Calculated properties

Ta₄CN (C2/m), (010) face, 6.2 Å thick by HSE06 hybrid DFT -> DOS within ~0.2 eV of E_F 0.562 states/eV per atom
Ga₂AuRhSr (P4/nmm), (110) face, 6.5 Å thick by r2SCAN meta-GGA -> DOS within ~0.2 eV of E_F 0.467 states/eV per atom
InZnAuSc (F-43m), (110) face, 9.4 Å thick by HSE06 hybrid DFT -> DOS within ~0.2 eV of E_F 0.354 states/eV per atom
In₂Ni₄Sr (I4/mcm), (101) face, 5.5 Å thick by r2SCAN+rVV10 -> DOS within ~0.2 eV of E_F 0.815 states/eV per atom
Ga₂Ni₂LaMg (P-3m1), (11-20) face, 4.2 Å thick by r2SCAN meta-GGA -> DOS within ~0.2 eV of E_F 0.662 states/eV per atom
Au₅Y₃ (P-62m), (10-10) face, 12.6 Å thick by GGA-PBEsol -> DOS within ~0.2 eV of E_F 0.722 states/eV per atom
BiSr₃S₄ (I4/mmm), (100) face, 6.0 Å thick by r2SCAN+SOC -> DOS within ~0.2 eV of E_F 0.164 states/eV per atom
Sc2In2S (R-3m) by HSE06 hybrid DFT -> DOS within ~0.2 eV of E_F 0.496 states/eV per atom
AgPd₂Sr₂ (P4/mbm), (100) face, 7.4 Å thick by HSE06 hybrid DFT (remark: doubtful) -> DOS within ~0.2 eV of E_F 0.293 states/eV per atom
NiTa₂S₄ (P-3m1), 2D form, 1L nanosheet by PBEsol+SOC -> DOS within ~0.2 eV of E_F 0.566 states/eV per atom, largest atomic spin magnetic moment 0.352 μB, largest single-atom μ_orb (magnitude) 0.034 μB
molybdenum phosphide, film, in (110) orientation,, about 8 Å thick, with nitrogen in place of the outermost phosphorus by HSE06 hybrid DFT -> DOS within ~0.2 eV of E_F 0.455 states/eV per atom
Mn₃Ba₂As₂O₂ (I4/mmm) by TM (remark: not the ground state) -> DOS within ~0.2 eV of E_F 0.519 states/eV per atom, spin polarization near E_F -13.38 %, largest atomic spin magnetic moment 3.497 μB
MoTa₂ (P-3m1), (11-20) face, 9.1 Å thick by vdW-DF3-opt1 -> DOS within ~0.2 eV of E_F 0.976 states/eV per atom
CrV₂S₆ (C2/m), 2D form, 2L by rVV10 -> DOS within ~0.2 eV of E_F 0.508 states/eV per atom, spin polarization near E_F -40.86 %, largest atomic spin magnetic moment 2.038 μB
FeRh2Ge (I4/mmm), (100) surface, 4.0 Å film by r2SCAN meta-GGA -> DOS within ~0.2 eV of E_F 0.794 states/eV per atom, spin polarization near E_F -36.15 %, largest atomic spin magnetic moment 3.486 μB
Ga₃ZnY₃Ge₂ (P-62m), (10-10) face, 18.3 Å thick by HSE06 hybrid DFT -> DOS within ~0.2 eV of E_F 0.278 states/eV per atom